First-principles data

Within DFT (PBEsol), Mg4ZnCd3Te8 (R3m) is found to have a K_0 of 39 GPa. ordered Mg0.5Cd0.5O (P4/mmm, tetragonal) was studied in DFT (r2SCAN), where its K_0 equals 156 GPa. ordered MoS1.75Se0.25 (Cm, monoclinic) was studied in PET-MAD-S 1.6+D3(BJ) (machine-learned potential), where its K_0 equals 52 GPa. Y3ScIn4O12 (R3) was studied in SevenNet-0 (machine-learned potential), where its K_0 equals 143 GPa. Within MACE-MPA-0 (machine-learned potential), Pd6Si2Ge (P-6, hexagonal) is found to have a K_0 of 161 GPa. Within vdW-DF-cx, sphalerite-type CdTe is found to have a K_0 of 41 GPa. When it is measured, the bulk modulus is 42 GPa (cubic ZnS type, mean cation polyhedral modulus, equals crystal's by symmetry). MnFe3Co4P4 (Pm, monoclinic) was studied in SevenNet-l3i5 (machine-learned potential), where its K_0 equals 144 GPa. Within DFT (PBE), SnSeS (Imma, orthorhombic) is found to have a K_0 of 34 GPa. Hg2Zn4Se5Te (P3m1, trigonal) was studied in SevenNet-0+D3(BJ) (machine-learned potential), where its K_0 equals 53 GPa. Within DFT (PBE), CuZnS2 (P-4m2, tetragonal) is found to have a K_0 of 74 GPa. Within MACE-MPA-0 (machine-learned potential), Ni2Cu5 (C2/m) is found to have a K_0 of 147 GPa. AgAu4CuSn6 (R3, rhombohedral) was studied in PET-OMAD-S (machine-learned potential), where its K_0 equals 82 GPa. Within PET-OMAD-S (machine-learned potential), TaSi5C6 (P3m1, trigonal) is found to have a K_0 of 209 GPa. Within PET-MAD-S 1.6 (machine-learned potential), YTaGa6 (I4mm, tetragonal) (remark: doubtful: it relaxed to a cell whose proportions differ from the given one's by over 8%) is found to have a K_0 of 87 GPa. Within PET-MAD-S 1.6+D3(BJ) (machine-learned potential), CuAu-ordered In0.5Ga0.5P (P-4m2, tetragonal) is found to have a K_0 of 74 GPa. Within SevenNet-l3i5+D3(BJ) (machine-learned potential), NaTaO3 (R3c, rhombohedral) (remark: doubtful: the cell is unstable against strain in DFT) is found to have a K_0 of 139 GPa. Within MACE-MPA-0 (machine-learned potential), ZrFe6SiGe5 (P-6m2) is found to have a K_0 of 149 GPa. PtPd5Si3 (Amm2) was studied in DFT (PBEsol), where its K_0 equals 209 GPa. Within MACE-MPA-0 (machine-learned potential), InGaAl2P2N2 (Pm) is found to have a K_0 of 102 GPa. Li2TaNbO6 (R3, rhombohedral) was studied in CHGNet 0.3.0 (machine-learned potential), where its K_0 equals 72 GPa. ordered W0.5Mo0.5Te2 (Pmmn, orthorhombic) was studied in optB88-vdW, where its K_0 equals 38 GPa. Within DFT (PBE), YScIn2N4 (C2/m, monoclinic) is found to have a K_0 of 165 GPa. Y6Tl2SiC (Fm-3m, cubic) was studied in PET-MAD-S 1.6 (machine-learned potential), where its K_0 equals 69 GPa. Bi4Se2S3Te (Cm, monoclinic) was studied in PET-OMat-S+D3(BJ) (machine-learned potential), where its K_0 equals 28 GPa. CoCuAl2 (P4/mmm) was studied in SevenNet-0 (machine-learned potential), where its K_0 equals 127 GPa. Sc4InAl2N7 (Cm) was studied in PET-OMAD-S (machine-learned potential), where its K_0 equals 205 GPa. MgCd2ZnTe4 (I-4, tetragonal) was studied in DFT (PBEsol), where its K_0 equals 42 GPa. Within PET-MAD-S 1.6+D3(BJ) (machine-learned potential), ordered Cs0.5K0.5F (P4/mmm, tetragonal) is found to have a K_0 of 26 GPa. Within DFT (PBEsol), ordered AlAs0.25P0.75 (P-43m, cubic) is found to have a K_0 of 83 GPa. Within DFT (PBEsol), Tl (Im-3m, cubic) is found to have a K_0 of 35 GPa. In the lab, Tl (P63/mmc) shows a bulk modulus of 35.9 GPa (298 K, isothermal). Within DFT (PBE), Al4Ni3Ag (R-3m, rhombohedral) is found to have a K_0 of 130 GPa. CrWCN (Pmm2, orthorhombic) was studied in MACE-MPA-0 (machine-learned potential), where its K_0 equals 359 GPa.